| crystal | symmetry | system | lab value | theory | remark | result |
|---|---|---|---|---|---|---|
| trigonal VWSe3Te | P3m1, trigonal | in the NbWSe3Te lattice | - | rVV10 | without LO-TO splitting | top optical phonon 309 cm-1 |
| rhombohedral thallium indium chloride TlInCl3 | R3, rhombohedral | under biaxial strain of -0.75% in the (0001) plane | - | GGA-PBEsol | - | volume 31 Å³/atom |
| rhombohedral ordered Mg0.2Cd0.8S | R3m, rhombohedral | under biaxial strain of -3.6% in the (11-20) plane | - | HSE06 hybrid DFT | - | calculated smallest direct gap 2.315 eV; energy relative to the unstrained cell 18.24 meV/atom; mean in-plane stress, positive in tension -3.198 GPa |
| triclinic WRu2 intermetallic | P-1, triclinic | - | - | GGA-PBEsol | - | volume 14 Å³/atom |
| orthorhombic manganese palladium platinum oxide MnPd2PtO6 | Cmmm, orthorhombic | under biaxial strain of +1.5% in the (001) plane | - | MACE-MPA-0 (machine-learned potential) | without LO-TO splitting | top optical phonon 603 cm-1 |
| tetragonal Sb3O4Br | P4/mmm, tetragonal | - | - | r2SCAN meta-GGA | - | onset of strong absorption (10 per μm) 2.771 eV; reflectance at 589 nm 24.43 %; refractive index at 589 nm 2.955; extinction coefficient at 589 nm 0.019; refractive index at 193 nm 2.026; extinction coefficient at 193 nm 1.940 |
| tetragonal silver lanthanum molybdate | I-4, tetragonal | - | - | r2SCAN meta-GGA | - | lattice constant a 5.372 Å; lattice constant c 11.59 Å; density 5.628 g/cm³; mean distance to the nearest neighbour 1.899 Å; shortest distance from O to its first shell of neighbours 1.776 Å; longest distance from O to its first shell of neighbours 1.778 Å |
| orthorhombic Nb2VCu2 intermetallic | Fmmm, orthorhombic | - | - | HSE06 hybrid DFT | - | density of states within about 0.4 eV of the Fermi level 0.468 states/eV per atom |
| Al5P2Sb3 | R3m | - | - | GGA-PBEsol | - | bulk modulus 63 GPa |
| tetragonal beryllium magnesium selenide BeMgSe2 | I-42d, tetragonal | - | - | DFT-LDA | - | hole mass (harmonic mean over directions) 0.467 m_e |
| tetragonal RbK2H2F | I4/mmm, tetragonal | (001)-plane biaxial strain: +1.5%, cell clamped out of plane | - | optB88-vdW | - | energy relative to the unstrained cell 1.200 meV/atom; mean in-plane stress, positive in tension 0.750 GPa |
| monoclinic lanthanum niobate | P2/c, monoclinic | - | LaNbO4 (C2/c): refractive index 2.105 (at 589 nm, middle principal value) | HSE06+BSE | doubtful | binding energy of the lowest direct exciton 0.904 eV; refractive index at 589 nm with excitons 2.229 |